DFT results

At the DFT-LDA level, rutile-structured TiO2 with 2 aluminum substituted for titanium and 1 missing oxygen atom per 8 formula units ((110) film commensurately strained to a MoO2 substrate, minimum-energy configuration among those examined, P1, ideal rutile axes ordered a ≤ b) (remark: not checked against measurements) shows a cell parameter a of 4.681 Å, a b of 4.690 Å, a lattice parameter c of 2.758 Å, a unit-cell volume per formula unit (V/Z) of 30.27 Å3 and a maximum lattice angle deviation from 90° of 1.4 degrees.
According to PBEsol on HSE06 geometries, an Ag_{Si} center in α-quartz silicon(IV) oxide (P3221) (charge 0, spin 1/2, about C2 symmetry, nucleus: Si with 4 O at 1.61 to 1.65 Å, 1.65 Å from the atom with the most spin, mean of 2 alike) (remark: HSE06, which gave the structure, may spread the hole too far) has a ∫(ρ↑ − ρ↓) dV over the atom's Voronoi cell of 0.002 electrons.
At the r2SCAN+rVV10 level, HF-adsorbed AlN(10-10) (surface density 4.3 HF nm⁻², no preadsorbed species) (simulation cell with a 0.93 nm² cross-section parallel to the surface) (remark: from a provisional projection) shows a mean H-N ICOHP for added hydrogen bonded to 1 N of -8.63 eV and a mean H-N bond order (ICOBI) for added H bonded to 1 N of 0.83.
According to ωB97M-V/SMD//B3LYP-D4, the aqueous oxidation of the Ge-Si bond of GeF3-SiH3 (a cluster model of SiGe) by H2O2 (3 further explicit waters, etchant at 1 mol/L, multistep oxidation) (remark: this method missed its lab check) has a relative Gibbs energy of the pre-reactive complex (25 °C, separated reactants as zero) of 21.0 kJ/mol, a G_INT − ΣG(isolated reactants) at 25 °C for the bond-broken intermediate with the vacated site unoccupied of -54.8 kJ/mol, a Gibbs energy of the second transition state relative to the separated reactants (Ge-O forms, O-O breaks and H transfer, 25 °C) of 12.2 kJ/mol and a Gibbs energy ΔG of the post-reactive complex relative to the reactants at infinite separation (25 °C) of -446.6 kJ/mol.
At the RPBE//rev-vdW-DF2 level, CH3CHC(a) → CH2CHC(a) + H(a) on CoSi(100)-Co/Si (remark: not checked against measurements) shows a reaction energy E_rxn, non-interacting separate adsorbates of 0.38 eV.
At the optB88-vdW//PBE0-D3(BJ) level, the gas-phase reaction CF3CHO → CF3 + HCO (remark: not checked against measurements) shows a ΔH_r(T = 298 K) of 322.0 kJ/mol.
At the r2SCAN+rVV10 level, MoOCl4 adsorbed on diamond(100)-(2×1), with one H on each dimer atom (coverage 0.99 per nm², intact) (remark: not checked against measurements; the gap nearly closes, so it's sensitive to the cell and method) shows an E_slab+ads − E_slab − E_ads,free of -0.93 eV.
At the rev-vdW-DF2//r2SCAN+rVV10 level, the reaction O-[C5H13O2Si]* + HfCl4 → O-HfCl3* + [C5H13O2Si]Cl* at a full inhibitor layer of trimethoxy(propyl)silane (bound by Si(nPr)(OMe)3 + H* → SiC5H13O2* + CH4O; 2.0 per nm²) on amorphous TiO2 surface with an OH density of 4.1 nm⁻² (cell footprint 1.46 nm²) (remark: not checked against measurements; one patch of a glass that a learned potential made; the top may be a constrained point on the way into the layer) shows a transition-state energy relative to the separated reactants of -0.41 eV.
According to ωB97M-V//ωB97X-D3(BJ), the gas-phase reaction Ru(EtCp)2 + SiH(NH2)3 → RuH(EtCp) + Si(NH2)3(cyclo[C(CH2CH3)CHCHCHCH]) (second reactant: a molecular model of a hydride on nitride; surface modeled: silicon nitride) (remark: another of the model's groups binds in the highest saddle, which may lie too low) has an Eckart κ(T) for the highest transition state at T = 100 °C of 1, an Eckart κ(T) for the highest transition state at T = 200 °C of 1, an Eckart κ(T) for the highest transition state at T = 300 °C of 1 and an Eckart κ(T) for the highest transition state at T = 400 °C of 1.
At the r2SCAN+rVV10 level, tricarbonyl(1,3-cyclohexadiene)ruthenium adsorbed on amorphous HfO2 with 6.7 OH per nm² (molecular adsorption, coverage 0.84 nm⁻²) (remark: one small patch, and a learned potential made the glass) shows a surface deformation energy of 0.03 eV, a deformation energy of the adsorbate of 0.03 eV, an interaction energy (E_int) of the distorted fragments, adsorbate and surface of -1.11 eV and a nonlocal dispersion contribution to the adsorption energy of -0.71 eV.
At the r2SCAN+rVV10//rev-vdW-DF2 level, the reaction AlHCl2* → AlHCl* + Cl* on Al/Sc-terminated Al3Sc(111) (remark: this method puts whole depositions too far uphill) shows a reaction energy E_rxn, non-interacting separate adsorbates of -0.33 eV.
At the PBEsol ΔSCF on r2SCAN+rVV10 geometries level, a Cl atom (in Cl4Si2; bonded to Si; Cl-Si 2.11 Å; one of 3 alike) of the adsorbed product of the step N-H* + N-Si(SiCl3)Cl2* → (N)2Si(SiCl3)Cl* + HCl (earlier: Si2Cl6 binds at N-H and loses Cl as HCl; SiCl3 = trichlorosilyl) on (0001)-oriented β-Si3N4 with surface concentrations of 6.0 × 10¹⁴ NH2/cm² and 6.0 × 10¹⁴ NH/cm² (surface coverage 0.67 nm⁻²) (remark: not checked against measurements; the product may have lower forms) shows a Cl 2p3/2 CLS vs. Si-bonded Cl in gas-phase Si2Cl6 of -3.25 eV.
At the LAK on r2SCAN geometries level, an O atom (bonded to 2 In and 1 Zn; 3.02 Å from the defect) at an O vacancy holding two H (charge 0; as two H on metals; the missing O was bonded to 3 In and 1 Zn; nearest metals In at 1.9 Å, In at 2.5 Å, In at 2.5 Å, Zn at 2.6 Å and In at 3.6 Å) in amorphous In-Ga-Zn oxide (In:Ga:Zn = 5:1:3) (remark: such values missed their lab check; a learned potential made the glass) shows a C_Q (e²qQ/h) of ¹⁷O of 4.29 MHz.
According to a collision-limit estimate on PBE0-D3(BJ), the gas-phase reaction CoCl → Co + Cl (remark: not checked against measurements) has a log₁₀ of the upper-bound high-pressure-limit rate coefficient in s⁻¹ at 200 °C of -23.7, a log₁₀ of the upper-bound high-pressure-limit rate coefficient in s⁻¹ at 300 °C of -17.0 and a log₁₀ of the upper-bound high-pressure-limit rate coefficient in s⁻¹ at 400 °C of -12.2.
According to PBE0-D3(BJ), the gas-phase reaction AlMe2(CF3) → AlMe2 + CF3 (remark: not checked against measurements) has a DH_298 (bond dissociation enthalpy) of 320.9 kJ/mol and a molar reaction entropy Δ_rS_m at 298 K and 1 bar of 154 J/(mol K).
According to ωB97X-D3(BJ), the exchange reaction SnCl4(g) + AlH3(g) → SnHCl3(g) + AlH2Cl(g) has a Sn–H internuclear separation for the new bond in the first-listed product of 1.69 Å, a Mayer bond order of the first product's new tin–hydrogen bond of 0.91, a first product's Hirshfeld charge on tin of 0.55 e, a r(Al–Cl) for the bond formed in the second product of 2.10 Å, a Mayer bond index for the Al-Cl bond formed in the second product of 1.18 and an Al Hirshfeld charge (product 2) of 0.52 e.